First-principles data

francium sodium iron fluoride Fr2NaFeF6 (Fm-3m) | r²SCAN+U shifted to the HSE06 gap | onset of direct absorption at 10 per μm: 5.91 eV | direct absorption at 589 nm: 0.00 per μm | efficiency of an ideal solar cell 0.5 μm thick by direct absorption: 0.0 %
ordered VGa0.75Al0.25 (Pm) | r2SCAN | largest spin moment within a sphere: 1.68 μB | best other order less best altermagnet: -61 meV per magnetic atom